DFT results

PET-OMat-S (machine-learned potential) predicts that ordered WGe0.5Si1.5 (space group Amm2) (remark: without LO-TO splitting) has a top optical phonon of 402 cm⁻¹.

GGA-PBEsol gives VFe2Co (space group P4/mmm) (remark: doubtful; without LO-TO splitting) a top optical phonon of 289 cm⁻¹.